Relaxed structures from a DFT study of interstitial Mo at the 90° Shockley partial in Si (Fd-3m)

They can include metastable forms and reference structures, such as a clean host or a free molecule. Learned potentials proposed many of the starting structures, and made any amorphous part.

The defect in the dipole's cell (MoSi576, charge +1, net moment 1 μB), relaxed in r2SCAN:
577
Lattice="18.8433 -18.9121 -0.0004 21.0148 18.9121 -0.0003 0 0 15.3992" pbc="T T T"
Si 16.461 -12.986 0.049
Si 23.084 -12.991 0.046
Si 18.676 -12.199 0.041
Si 25.257 -12.156 0.037
Si 11.933 -9.846 0.033
Si 18.641 -9.84 -0.002
Si 14.172 -9.046 0.001
Si 9.707 -5.787 0.049
Si 30.725 5.801 0.041
Si 32.956 6.668 0.05
Si 28.497 9.858 0.033
Si 15.17 12.173 0.036
Si 21.756 12.212 0.041
Si 17.345 13.001 0.043
Si 21.009 -16.152 0.105
Si 16.565 -15.345 0.093
Si 7.477 -6.655 0.053
Si 9.696 -3.371 0.07
Si 31.783 -2.886 0.122
Si 5.07 -2.748 0.111
Si 35.371 2.76 0.105
Si 8.647 2.899 0.13
Si 30.742 3.388 0.063
Si 4.342 3.569 0.104
Si 23.971 12.999 0.052
Si 17.249 15.352 0.099
Si 23.874 15.359 0.097
Si 19.425 16.161 0.103
Si 37.963 -0.393 0.188
Si 2.486 0.403 0.195
Si 35.713 0.407 0.244
Si 4.742 -0.392 0.263
Si 31.356 -0.605 0.518
Si 9.09 0.62 0.535
Si 29.089 -0.607 1.428
Si 11.359 0.63 1.424
Si 15.739 -0.396 1.687
Si 18.001 0.396 1.749
Si 24.692 0.396 1.701
Si 27.224 3.528 1.72
Si 26.371 -5.919 1.843
Si 26.433 -3.58 1.804
Si 13.148 -3.473 1.824
Si 19.9 -3.541 1.827
Si 28.646 -2.884 1.786
Si 15.447 -2.741 1.817
Si 22.138 -2.738 1.817
Si 22.42 -0.39 1.759
Si 18.277 2.745 1.811
Si 24.941 2.745 1.811
Si 11.775 2.912 1.783
Si 13.988 3.599 1.8
Si 20.512 3.552 1.82
Si 14.051 5.937 1.841
Si 15.298 -9.835 1.93
Si 21.948 -9.842 1.918
Si 28.52 -9.792 1.865
Si 17.529 -9.053 1.918
Si 24.144 -9.035 1.907
Si 30.737 -6.775 1.863
Si 17.56 -6.69 1.876
Si 24.165 -6.691 1.866
Si 13.086 -5.853 1.879
Si 19.793 -5.9 1.867
Si 20.627 5.911 1.864
Si 27.339 5.899 1.874
Si 16.257 6.706 1.863
Si 22.86 6.703 1.874
Si 9.686 6.803 1.86
Si 16.28 9.05 1.905
Si 22.897 9.065 1.917
Si 11.902 9.818 1.867
Si 25.13 9.846 1.932
Si 18.477 9.854 1.916
Si 17.7 -16.142 2.027
Si 19.897 -15.348 2.023
Si 13.099 -13.012 1.98
Si 19.789 -12.992 1.973
Si 15.325 -12.205 1.968
Si 21.987 -12.197 1.964
Si 10.817 -9.023 1.96
Si 10.828 -6.619 1.962
Si 32.917 -5.974 1.967
Si 6.32 -5.887 1.984
Si 32.861 -3.64 2.039
Si 6.247 -3.514 2.023
Si 34.996 -2.761 2.033
Si 8.467 -2.649 2.031
Si 31.978 2.658 2.022
Si 5.44 2.769 2.039
Si 34.194 3.531 2.015
Si 7.568 3.663 2.042
Si 7.508 5.995 1.969
Si 29.608 6.629 1.957
Si 29.614 9.035 1.96
Si 18.444 12.207 1.961
Si 25.109 12.218 1.971
Si 20.641 13.003 1.972
Si 20.539 15.359 2.02
Si 22.736 16.153 2.028
Si 1.418 -0.399 2.114
Si 39.027 0.411 2.109
Si 34.662 -0.41 2.19
Si 5.807 0.422 2.212
Si 32.401 0.335 2.346
Si 8.087 -0.311 2.394
Si 12.372 -0.304 3.418
Si 28.023 0.295 3.413
Si 25.737 -0.418 3.624
Si 14.665 0.406 3.588
Si 29.652 -3.721 3.738
Si 16.549 -3.539 3.748
Si 23.195 -3.538 3.749
Si 18.809 -2.752 3.746
Si 25.418 -2.755 3.727
Si 12.024 -2.646 3.741
Si 19.073 -0.4 3.679
Si 21.326 0.408 3.679
Si 28.207 2.704 3.653
Si 14.994 2.75 3.716
Si 21.592 2.759 3.741
Si 17.215 3.541 3.74
Si 23.85 3.553 3.744
Si 10.773 3.76 3.734
Si 18.638 -9.842 3.848
Si 25.227 -9.82 3.837
Si 20.853 -9.05 3.838
Si 27.424 -9.043 3.793
Si 14.198 -6.666 3.809
Si 20.882 -6.693 3.797
Si 27.426 -6.721 3.773
Si 29.642 -6.033 3.777
Si 16.452 -5.902 3.795
Si 23.096 -5.892 3.787
Si 17.321 5.898 3.783
Si 23.965 5.913 3.795
Si 10.779 6.065 3.772
Si 12.997 6.743 3.77
Si 19.536 6.701 3.794
Si 26.221 6.672 3.816
Si 13.001 9.064 3.79
Si 19.57 9.059 3.836
Si 15.198 9.838 3.835
Si 21.785 9.852 3.847
Si 16.564 -15.348 3.946
Si 16.459 -12.989 3.899
Si 23.085 -12.99 3.896
Si 18.675 -12.202 3.892
Si 25.257 -12.155 3.887
Si 11.934 -9.846 3.884
Si 14.172 -9.047 3.851
Si 7.476 -6.655 3.903
Si 9.706 -5.788 3.898
Si 9.696 -3.371 3.92
Si 30.73 5.792 3.897
Si 32.957 6.668 3.898
Si 26.256 9.056 3.855
Si 28.494 9.857 3.882
Si 15.17 12.173 3.884
Si 21.756 12.212 3.891
Si 17.346 12.999 3.892
Si 23.971 12.999 3.9
Si 17.251 15.35 3.946
Si 23.874 15.359 3.945
Si 21.012 -16.151 3.955
Si 31.774 -2.853 3.969
Si 5.07 -2.748 3.961
Si 37.962 -0.393 4.042
Si 2.486 0.403 4.047
Si 35.366 2.754 3.955
Si 8.647 2.898 3.979
Si 30.817 3.387 3.95
Si 4.344 3.569 3.954
Si 19.426 16.161 3.953
Si 4.742 -0.392 4.114
Si 35.708 0.4 4.103
Si 31.356 -0.53 4.314
Si 9.09 0.62 4.384
Si 29.069 -0.657 5.275
Si 11.36 0.63 5.273
Mo 29.356 1.74 5.44
Si 15.739 -0.396 5.538
Si 24.63 0.395 5.544
Si 22.38 -0.395 5.602
Si 18 0.396 5.6
Si 11.775 2.912 5.633
Si 13.989 3.598 5.65
Si 28.521 -9.794 5.714
Si 30.739 -6.781 5.707
Si 17.556 -6.693 5.726
Si 24.165 -6.69 5.718
Si 13.084 -5.855 5.729
Si 19.788 -5.904 5.717
Si 26.374 -5.921 5.698
Si 26.43 -3.579 5.666
Si 13.147 -3.474 5.673
Si 19.89 -3.545 5.676
Si 28.661 -2.925 5.679
Si 15.447 -2.741 5.668
Si 22.124 -2.743 5.666
Si 18.278 2.745 5.662
Si 24.912 2.732 5.672
Si 27.182 3.479 5.688
Si 20.513 3.552 5.673
Si 14.052 5.937 5.69
Si 20.626 5.911 5.714
Si 27.345 5.861 5.737
Si 16.257 6.706 5.712
Si 22.858 6.703 5.725
Si 9.687 6.801 5.709
Si 11.904 9.814 5.712
Si 13.094 -13.012 5.832
Si 19.789 -12.993 5.823
Si 15.325 -12.209 5.819
Si 21.987 -12.197 5.815
Si 15.295 -9.838 5.781
Si 21.948 -9.842 5.768
Si 17.527 -9.056 5.769
Si 10.815 -9.026 5.809
Si 24.145 -9.035 5.758
Si 10.827 -6.621 5.811
Si 32.915 -5.967 5.808
Si 6.32 -5.886 5.834
Si 7.509 5.994 5.818
Si 29.599 6.629 5.8
Si 29.609 9.035 5.807
Si 16.281 9.05 5.754
Si 22.897 9.066 5.767
Si 25.128 9.85 5.781
Si 18.477 9.854 5.766
Si 18.444 12.208 5.812
Si 25.107 12.22 5.82
Si 20.642 13.003 5.822
Si 17.703 -16.144 5.878
Si 19.899 -15.348 5.872
Si 32.858 -3.63 5.879
Si 6.247 -3.514 5.873
Si 35.002 -2.77 5.883
Si 8.467 -2.648 5.881
Si 32.024 2.635 5.897
Si 5.441 2.769 5.889
Si 34.238 3.533 5.89
Si 7.569 3.662 5.892
Si 20.539 15.358 5.871
Si 22.736 16.152 5.878
Si 1.418 -0.4 5.966
Si 39.025 0.409 5.964
Si 34.655 -0.428 6.05
Si 5.808 0.422 6.062
Si 8.088 -0.311 6.244
Si 32.373 0.295 6.228
Si 12.372 -0.304 7.268
Si 27.928 0.344 7.319
Si 14.665 0.407 7.439
Si 19.07 -0.401 7.534
Si 25.679 -0.39 7.458
Si 21.321 0.408 7.539
Si 27.422 -9.051 7.642
Si 20.881 -6.691 7.647
Si 27.425 -6.731 7.626
Si 29.647 -6.067 7.629
Si 16.45 -5.904 7.646
Si 23.095 -5.889 7.637
Si 29.67 -3.764 7.619
Si 16.546 -3.541 7.599
Si 23.191 -3.533 7.596
Si 18.807 -2.753 7.598
Si 25.411 -2.74 7.578
Si 12.024 -2.646 7.59
Si 28.33 2.659 7.627
Si 14.994 2.751 7.566
Si 21.587 2.759 7.599
Si 17.215 3.541 7.591
Si 23.843 3.551 7.606
Si 10.773 3.76 7.583
Si 17.321 5.898 7.632
Si 23.965 5.913 7.644
Si 10.779 6.065 7.622
Si 12.998 6.743 7.619
Si 19.535 6.701 7.644
Si 13.001 9.064 7.64
Si 23.084 -12.992 7.746
Si 18.676 -12.201 7.742
Si 25.256 -12.158 7.737
Si 11.927 -9.852 7.733
Si 18.639 -9.842 7.699
Si 25.225 -9.825 7.688
Si 14.167 -9.052 7.701
Si 20.854 -9.049 7.688
Si 14.195 -6.67 7.659
Si 9.706 -5.787 7.748
Si 30.722 3.363 7.746
Si 30.712 5.788 7.728
Si 26.22 6.68 7.659
Si 19.57 9.059 7.686
Si 26.254 9.061 7.7
Si 15.197 9.842 7.681
Si 21.785 9.852 7.697
Si 28.495 9.857 7.732
Si 15.168 12.178 7.729
Si 21.755 12.212 7.741
Si 17.345 12.999 7.744
Si 21.011 -16.152 7.806
Si 16.579 -15.346 7.8
Si 16.46 -12.989 7.751
Si 7.476 -6.655 7.753
Si 9.696 -3.371 7.769
Si 31.79 -2.887 7.829
Si 5.07 -2.748 7.811
Si 35.387 2.752 7.824
Si 8.648 2.898 7.829
Si 4.343 3.568 7.804
Si 32.948 6.657 7.751
Si 23.97 12.999 7.75
Si 17.251 15.349 7.803
Si 23.874 15.359 7.796
Si 19.426 16.159 7.804
Si 37.957 -0.396 7.896
Si 2.486 0.403 7.898
Si 4.743 -0.392 7.964
Si 35.7 0.395 7.96
Si 31.329 -0.611 8.209
Si 9.091 0.62 8.234
Si 29.059 -0.609 9.099
Si 11.36 0.63 9.123
Si 15.738 -0.395 9.389
Si 24.642 0.412 9.412
Si 26.369 -5.923 9.544
Si 26.43 -3.584 9.505
Si 13.147 -3.473 9.524
Si 19.894 -3.543 9.527
Si 28.643 -2.891 9.491
Si 15.447 -2.741 9.518
Si 22.129 -2.736 9.518
Si 22.389 -0.386 9.462
Si 17.999 0.396 9.453
Si 18.275 2.745 9.514
Si 24.959 2.755 9.515
Si 11.775 2.912 9.483
Si 13.988 3.599 9.5
Si 20.509 3.553 9.528
Si 14.051 5.938 9.54
Si 15.294 -9.84 9.63
Si 21.948 -9.843 9.618
Si 28.521 -9.797 9.565
Si 17.526 -9.056 9.618
Si 24.143 -9.037 9.607
Si 30.743 -6.792 9.565
Si 17.557 -6.693 9.576
Si 24.163 -6.693 9.566
Si 13.085 -5.854 9.579
Si 19.79 -5.902 9.567
Si 27.255 3.522 9.558
Si 20.626 5.911 9.565
Si 27.336 5.894 9.586
Si 16.256 6.707 9.561
Si 22.859 6.704 9.574
Si 9.686 6.799 9.559
Si 16.28 9.052 9.602
Si 22.897 9.066 9.617
Si 11.905 9.805 9.566
Si 25.128 9.85 9.63
Si 18.477 9.854 9.616
Si 17.708 -16.143 9.733
Si 19.902 -15.348 9.724
Si 13.091 -13.02 9.681
Si 19.789 -12.993 9.673
Si 15.319 -12.211 9.668
Si 21.987 -12.197 9.664
Si 10.816 -9.024 9.659
Si 10.828 -6.619 9.661
Si 32.92 -5.982 9.665
Si 6.32 -5.887 9.683
Si 32.867 -3.651 9.741
Si 6.248 -3.514 9.723
Si 34.997 -2.764 9.737
Si 8.468 -2.648 9.731
Si 31.96 2.634 9.717
Si 5.441 2.768 9.739
Si 34.182 3.52 9.715
Si 7.568 3.661 9.741
Si 7.508 5.993 9.668
Si 29.602 6.626 9.654
Si 29.614 9.033 9.655
Si 18.443 12.207 9.663
Si 25.108 12.22 9.669
Si 20.641 13.002 9.672
Si 20.539 15.358 9.722
Si 22.736 16.152 9.728
Si 1.417 -0.401 9.816
Si 39.025 0.409 9.814
Si 34.626 -0.419 9.904
Si 5.809 0.422 9.912
Si 8.088 -0.311 10.093
Si 32.338 0.301 10.078
Si 12.373 -0.303 11.119
Si 28.048 0.309 11.112
Si 25.751 -0.397 11.29
Si 14.665 0.407 11.29
Si 29.652 -3.743 11.437
Si 16.549 -3.539 11.449
Si 23.199 -3.53 11.444
Si 18.809 -2.75 11.448
Si 25.421 -2.739 11.421
Si 12.025 -2.646 11.441
Si 19.072 -0.399 11.386
Si 21.324 0.411 11.392
Si 28.409 2.648 11.435
Si 14.992 2.751 11.418
Si 21.601 2.761 11.445
Si 17.212 3.542 11.442
Si 23.863 3.555 11.45
Si 10.772 3.759 11.434
Si 18.639 -9.842 11.548
Si 25.226 -9.823 11.537
Si 20.854 -9.048 11.538
Si 27.422 -9.048 11.491
Si 14.198 -6.667 11.509
Si 20.883 -6.69 11.496
Si 27.425 -6.728 11.472
Si 29.644 -6.049 11.472
Si 16.452 -5.902 11.495
Si 23.098 -5.887 11.486
Si 17.32 5.899 11.483
Si 23.966 5.917 11.495
Si 10.779 6.064 11.473
Si 12.998 6.741 11.472
Si 19.535 6.701 11.494
Si 26.218 6.69 11.516
Si 13.002 9.06 11.494
Si 19.57 9.059 11.536
Si 15.199 9.836 11.534
Si 21.784 9.852 11.547
Si 16.558 -15.348 11.642
Si 16.458 -12.989 11.599
Si 23.085 -12.991 11.596
Si 18.673 -12.201 11.591
Si 25.257 -12.157 11.587
Si 11.932 -9.848 11.583
Si 14.17 -9.048 11.551
Si 7.478 -6.655 11.602
Si 9.707 -5.787 11.598
Si 9.697 -3.371 11.619
Si 30.735 3.381 11.606
Si 30.723 5.796 11.591
Si 32.953 6.665 11.601
Si 26.254 9.068 11.553
Si 28.497 9.857 11.581
Si 15.172 12.169 11.584
Si 21.755 12.212 11.591
Si 17.345 13 11.594
Si 23.97 13 11.599
Si 23.874 15.359 11.645
Si 21.014 -16.152 11.657
Si 31.781 -2.889 11.676
Si 5.071 -2.749 11.661
Si 37.951 -0.394 11.742
Si 2.489 0.403 11.746
Si 35.36 2.755 11.657
Si 8.647 2.898 11.679
Si 4.346 3.569 11.654
Si 17.25 15.352 11.653
Si 19.425 16.161 11.654
Si 4.744 -0.393 11.813
Si 35.691 0.4 11.804
Si 31.337 -0.612 12.076
Si 9.09 0.62 12.084
Si 29.068 -0.618 12.97
Si 11.359 0.63 12.973
Si 15.74 -0.395 13.241
Si 24.679 0.404 13.243
Si 28.648 -2.898 13.335
Si 22.414 -0.386 13.302
Si 18.002 0.397 13.305
Si 11.773 2.912 13.333
Si 28.52 -9.795 13.414
Si 30.738 -6.782 13.41
Si 17.56 -6.69 13.425
Si 24.164 -6.693 13.415
Si 13.086 -5.853 13.429
Si 19.792 -5.9 13.416
Si 26.37 -5.923 13.392
Si 26.433 -3.585 13.352
Si 13.148 -3.473 13.374
Si 19.899 -3.541 13.376
Si 15.448 -2.741 13.368
Si 22.135 -2.735 13.365
Si 18.279 2.746 13.361
Si 24.97 2.749 13.362
Si 27.27 3.487 13.357
Si 13.987 3.599 13.351
Si 20.514 3.553 13.372
Si 14.051 5.937 13.393
Si 20.627 5.911 13.415
Si 27.341 5.868 13.426
Si 16.257 6.707 13.413
Si 22.859 6.704 13.425
Si 9.686 6.801 13.409
Si 11.903 9.813 13.414
Si 13.097 -13.015 13.531
Si 19.789 -12.992 13.522
Si 15.323 -12.207 13.518
Si 21.986 -12.197 13.514
Si 15.297 -9.837 13.48
Si 21.948 -9.843 13.467
Si 17.528 -9.053 13.468
Si 10.817 -9.024 13.509
Si 24.144 -9.036 13.457
Si 10.828 -6.619 13.511
Si 32.919 -5.982 13.514
Si 6.321 -5.887 13.533
Si 7.508 5.994 13.518
Si 29.6 6.631 13.504
Si 29.613 9.035 13.507
Si 16.28 9.05 13.456
Si 22.897 9.067 13.468
Si 18.477 9.854 13.466
Si 25.127 9.856 13.48
Si 18.444 12.207 13.512
Si 25.107 12.224 13.519
Si 20.641 13.003 13.522
Si 17.7 -16.142 13.575
Si 19.896 -15.348 13.57
Si 32.863 -3.652 13.586
Si 6.248 -3.514 13.573
Si 34.992 -2.76 13.586
Si 8.468 -2.648 13.581
Si 31.97 2.659 13.571
Si 5.441 2.769 13.59
Si 34.189 3.526 13.569
Si 7.568 3.662 13.592
Si 20.54 15.358 13.571
Si 22.736 16.151 13.578
Si 1.418 -0.4 13.662
Si 39.027 0.411 13.657
Si 34.63 -0.413 13.754
Si 5.809 0.422 13.762
Si 8.088 -0.311 13.943
Si 32.35 0.323 13.927
Si 12.371 -0.304 14.968
Si 28.056 0.309 14.972
Si 25.76 -0.398 15.142
Si 14.663 0.407 15.139
Si 19.084 -0.4 15.234
Si 21.343 0.407 15.236
Si 27.422 -9.046 15.341
Si 20.885 -6.689 15.346
Si 27.426 -6.726 15.322
Si 29.644 -6.045 15.324
Si 16.453 -5.901 15.345
Si 23.099 -5.885 15.335
Si 29.652 -3.739 15.287
Si 16.551 -3.538 15.299
Si 23.202 -3.529 15.293
Si 18.813 -2.75 15.297
Si 25.424 -2.74 15.269
Si 12.024 -2.646 15.29
Si 28.418 2.65 15.255
Si 14.993 2.75 15.266
Si 21.598 2.759 15.292
Si 17.214 3.542 15.289
Si 23.856 3.55 15.286
Si 10.772 3.761 15.284
Si 17.321 5.898 15.333
Si 23.968 5.913 15.344
Si 10.779 6.066 15.323
Si 12.996 6.746 15.321
Si 19.536 6.701 15.344
Si 26.22 6.689 15.349
Si 13 9.067 15.343
Si 25.226 -9.823 15.386
Si 20.855 -9.047 15.387
Si 14.199 -6.666 15.359
Si 19.571 9.059 15.386
Si 26.255 9.067 15.397
Si 15.197 9.839 15.386
Si 21.785 9.853 15.397
